| Crystal | Symmetry | Case | Theory | Remark | Result |
|---|---|---|---|---|---|
| wurtzite cadmium(II) selenide | No. 186 | substitutional Bi impurity at the Se site | HSE06 | - | distance from the Bi atom to its nearest neighbour, Se (charge +3) 2.76 Å; displacement of the Bi atom from the lattice site (charge +3) 2.33 Å; distance from the Bi atom to its nearest neighbour, Cd (charge +1) 2.85 Å; displacement of the Bi atom from the lattice site (charge +1) 0.06 Å; distance from the Bi atom to its nearest neighbour, Cd (charge 0) 2.79 Å; displacement of the Bi atom from the lattice site (charge 0) 0.07 Å |
| elementary step Si2Cl6* → SiCl2SiCl3* + Cl* on the Si termination of NbSi2(10-12) at 5.2 nm⁻² Br precoverage | - | 1.53 nm² cell | rev-vdW-DF2 | this method missed its lab check on clean surfaces' barriers; DFT didn't follow the whole path | energy of the transition state relative to the gas-phase reactant 0.39 eV |
| a shorted capacitor of polar (Pca21) Hf0.5Zr0.5O2 (111) between Pt(111) electrodes | - | 6 cation planes thick, ordered alloy, fcc Pt strained to fit the film, abrupt single-domain model, polarization counted from cubic fluorite, with 1/2 O removed and 1/2 N added for each outermost cation at its top interface, polarized away from the top interface, at the interface that the polarization points toward | r2SCAN+rVV10 | not checked against measurements | areal density of contacts from the film's Zr to the electrode's Pt 15.5 per nm²; shortest length of contacts from the film's Zr to the electrode's Pt 2.84 Å; mean length of contacts from the film's Zr to the electrode's Pt 3.30 Å |
| amorphous Ga-Zn-O with Ga:Zn = 2:1 | - | Ga atom (neighbours O at 1.89, 1.95, 1.95 and 2.03 Å; H at 1.62 Å; nearest metal Ga at 2.76 Å; 1.62 Å from the defect) at an O vacancy holding two H (charge 0; as two H on metals; the missing O was bonded to 2 Ga and 2 Zn; nearest metals Ga at 2.2 Å, Ga at 2.4 Å, Zn at 2.5 Å, Zn at 2.6 Å and Ga at 3.6 Å) | HSE06 ΔSCF on r2SCAN geometries | not checked against measurements; a learned potential made the glass | core-level Ga 2p binding-energy shift (relative to its element's mean in the defect-free film) -0.70 eV |